First-principles data

Task: estimate the DFT (r2SCAN) result for Hf3GeO8 (space group P-43m).
Answer: electrons per atom (filled shells, Hf 5d) 1.6, band centre from the valence band top (filled shells, Hf 5d) -3.35 eV, electrons per atom (filled shells, Ge 4s) 0.6, band centre from the valence band top (filled shells, Ge 4s) -7.21 eV, electrons per atom (filled shells, Ge 4p) 0.9 and band centre from the valence band top (filled shells, Ge 4p) -4.50 eV